DFT results

| formula | space group | system | method | remark | ¹⁷O Fermi contact term [MHz] | ¹⁷O dipolar hyperfine coupling T (A∥ = a_iso + 2T) [MHz] | ¹⁷O NQCC [MHz] | Voronoi spin population of the atom [electrons] |
|---|---|---|---|---|---|---|---|---|
| ordered Hf0.5Zr0.5O2 | No. 7 | defect pair of Al substituting for Hf and Y substituting for Zr, polar orthorhombic phase, Hf and Zr in alternate (001) planes, charge -1, spin 1/2, about C1 symmetry, nucleus: O with 1 Al at 1.93 Å, 1 Hf at 2.37 Å and 1 Y at 2.45 Å, with the most spin | PBEsol on HSE06 geometries | this charge is never the stable one | -26.4 | -92.4 | -9.29 | 0.617 |